Simulation summary

the study of a defect (r2SCAN+rVV10, against HSE06's band edges) predicts that interstitial Al in CdIn4As4S [R3m] has a ΔEf of the defect at midgap under optimal growth conditions for its formation of 1.69 eV and an interstitial E_f at EF = Eg/2 (elemental chemical potential) of 0.79 eV.
the study of a defect (r2SCAN, against HSE06's band edges) predicts that interstitial Co in Ag2CuPS4 [I-4] has a ΔEf of the defect at midgap under optimal growth conditions for its formation of 2.41 eV and an interstitial E_f at EF = Eg/2 (elemental chemical potential) of 1.48 eV.
the study of a defect (r2SCAN+rVV10, against HSE06's band edges) predicts that Cr on Cu's site in Cu3Ga3Te4Se2 [C2] has a ΔEf of the defect at midgap under optimal growth conditions for its formation of 1.22 eV.
the study of a defect (r2SCAN, against HSE06's band edges) predicts that substitutional nitrogen on the sulfur site in orthorhombic InS [No. 58] has a ΔEf of the defect at midgap under optimal growth conditions for its formation of 2.27 eV.
the study of a defect (r2SCAN, against HSE06's band edges) gives substitutional rhodium on the silicon site in monoclinic Mg2Si2As3P [No. 5] a ΔEf of the defect at midgap under optimal growth conditions for its formation of 2.97 eV and a ΔHf of the defect at EF = E_VBM + Eg/2 on its energetically preferred site, in its most favorable growth limit of 2.97 eV.
the study of a defect (r2SCAN, against HSE06's band edges) gives substitutional zinc on the gallium site in CuAu-ordered InGaP2 a ΔEf of the defect at midgap under optimal growth conditions for its formation of -0.10 eV.
the study of a defect (r2SCAN, against HSE06's band edges) predicts that Cu on Mg's site in MgB7 [Imma] has a ΔEf of the defect at midgap under optimal growth conditions for its formation of 1.22 eV.
the study of a defect (r2SCAN, against HSE06's band edges) gives interstitial N in Cu2ZnSnSe2S2 [Fmm2] a ΔEf of the defect at midgap under optimal growth conditions for its formation of 3.79 eV and an interstitial E_f at EF = Eg/2 (elemental chemical potential) of 2.76 eV.
the study of a defect (r2SCAN, against HSE06's band edges) predicts that substitutional gallium on the silicon site in tetragonal Ge3Si [No. 115] has a ΔEf of the defect at midgap under optimal growth conditions for its formation of -0.15 eV.
the study of a defect (r2SCAN, against HSE06's band edges) gives interstitial Sc in HfTiO4 [P-1] a ΔEf of the defect at midgap under optimal growth conditions for its formation of 0.10 eV and an interstitial E_f at EF = Eg/2 (elemental chemical potential) of -3.57 eV.
the study of a defect (r2SCAN+rVV10, against HSE06's band edges) predicts that substitutional iron on the antimony site in orthorhombic Sb4Se3S3 [No. 26] has a ΔEf of the defect at midgap under optimal growth conditions for its formation of 1.02 eV.
the study of a defect (r2SCAN, against HSE06's band edges) gives hydrogen at an interstitial site in cubic SrCa3O4 [No. 221] a ΔEf of the defect at midgap under optimal growth conditions for its formation of 1.52 eV.
the study of a defect (r2SCAN, against HSE06's band edges) predicts that substitutional manganese on the vanadium site in orthorhombic Bi24V2O41 [No. 16] has a ΔEf of the defect at midgap under optimal growth conditions for its formation of 0.26 eV.
the study of a defect (r2SCAN, against HSE06's band edges, with one trapped carrier's self-interaction removed) predicts that substitutional sodium on the yttrium site in Gd2S3-type Y2O3 has a ΔEf of the defect at midgap under optimal growth conditions for its formation of 0.19 eV.
the study of a defect (r2SCAN, against HSE06's band edges) gives interstitial F in Ba3La4O9 [R3] a ΔEf of the defect at midgap under optimal growth conditions for its formation of -0.36 eV and a fluorine interstitial defect formation energy relative to the pure element, with the Fermi level at midgap of -4.43 eV.
the study of a defect (r2SCAN+rVV10, against HSE06's band edges) predicts that magnesium at an interstitial site in tetragonal Cd4Te2SeS [No. 121] has a ΔEf of the defect at midgap under optimal growth conditions for its formation of 1.02 eV and an interstitial E_f at EF = Eg/2 (elemental chemical potential) of -0.80 eV.
the study of a defect (r2SCAN, against HSE06's band edges) gives copper at an interstitial site in orthorhombic Sr2GeO4 [No. 33] a ΔEf of the defect at midgap under optimal growth conditions for its formation of 1.79 eV and an interstitial E_f at EF = Eg/2 (elemental chemical potential) of 1.79 eV.
the study of a defect (r2SCAN+rVV10, against HSE06's band edges) gives B on P's site in AgP15 [P-1] a ΔEf of the defect at midgap under optimal growth conditions for its formation of 2.16 eV.
the study of a defect (r2SCAN, against HSE06's band edges) predicts that Ta on Lu's site in Lu2Mo3O12 [Pbcn] has a ΔEf of the defect at midgap under optimal growth conditions for its formation of -0.25 eV.
the study of a defect (r2SCAN, against HSE06's band edges) gives lithium at an interstitial site in anatase (TiO2) a ΔEf of the defect at midgap under optimal growth conditions for its formation of -1.64 eV and an interstitial E_f at EF = Eg/2 (elemental chemical potential) of -3.40 eV.
the study of a defect (r2SCAN+rVV10, against HSE06's band edges) gives As on Se's site in orthorhombic Bi2Se3 [Pnma] a ΔEf of the defect at midgap under optimal growth conditions for its formation of 0.67 eV.
the study of a defect (r2SCAN, against HSE06's band edges, with one trapped carrier's self-interaction removed) predicts that a scandium self-interstitial in monoclinic ScGa7N8 [No. 8] has a ΔEf of the defect at midgap under optimal growth conditions for its formation of 4.50 eV and an interstitial E_f at EF = Eg/2 (elemental chemical potential) of 1.45 eV.
the study of a defect (r2SCAN, against HSE06's band edges) gives iodine at an interstitial site in orthorhombic Ca4Bi6O13 [No. 38] a ΔEf of the defect at midgap under optimal growth conditions for its formation of 4.41 eV and an interstitial E_f at EF = Eg/2 (elemental chemical potential) of 3.35 eV.
the study of a defect (r2SCAN, against HSE06's band edges) predicts that interstitial P in La3Ga5O12 [Ia-3d] has a ΔEf of the defect at midgap under optimal growth conditions for its formation of 3.17 eV and an interstitial E_f at EF = Eg/2 (elemental chemical potential) of 1.42 eV.
the study of a defect (r2SCAN, against HSE06's band edges) gives iron at an interstitial site in trigonal AlSiCN [No. 156] a ΔEf of the defect at midgap under optimal growth conditions for its formation of 5.83 eV and an interstitial E_f at EF = Eg/2 (elemental chemical potential) of 5.74 eV.
the study of a defect (r2SCAN, against HSE06's band edges, with one trapped carrier's self-interaction removed) gives substitutional zinc on the gallium site in monoclinic GaAl3N4 [No. 6] a ΔEf of the defect at midgap under optimal growth conditions for its formation of 1.26 eV.
the study of a defect (r2SCAN, against HSE06's band edges) gives interstitial O in Tl4V2O7 [P-3m1] a ΔEf of the defect at midgap under optimal growth conditions for its formation of 1.21 eV, an interstitial E_f at EF = Eg/2 (elemental chemical potential) of 0.11 eV and a ΔHf of the defect at EF = E_VBM + Eg/2 on its energetically preferred site, in its most favorable growth limit of 1.21 eV.
the study of a defect (r2SCAN, against HSE06's band edges, with one trapped carrier's self-interaction removed) predicts that Li on Mg's site in MgCdS2 [P-4m2] has a ΔEf of the defect at midgap under optimal growth conditions for its formation of 0.37 eV.
the study of a defect (r2SCAN, against HSE06's band edges) predicts that substitutional arsenic on the sulfur site in cubic MgS [No. 216] has a ΔEf of the defect at midgap under optimal growth conditions for its formation of 1.67 eV.
the study of a defect (r2SCAN, against HSE06's band edges) gives substitutional tin on the silicon site in 4H-SiC a ΔEf of the defect at midgap under optimal growth conditions for its formation of 2.45 eV and a ΔHf of the defect at EF = E_VBM + Eg/2 on its energetically preferred site, in its most favorable growth limit of 2.45 eV.
the study of a defect (r2SCAN, against HSE06's band edges, with one trapped carrier's self-interaction removed) predicts that substitutional selenium on the bromine site in tetragonal SmBi2O4Br [No. 123] has a ΔEf of the defect at midgap under optimal growth conditions for its formation of 0.44 eV.
the study of a defect (r2SCAN, against HSE06's band edges) gives substitutional titanium on the vanadium site in triclinic Ba2V2O7 [No. 2] a ΔEf of the defect at midgap under optimal growth conditions for its formation of 1.33 eV.